[r²SCAN] Pt₂LaCa in Amm2: ΔHf = -1.1 eV/atom
[r²SCAN] Sc2IrGa in P4/mmm: ΔHf = -0.9 eV/atom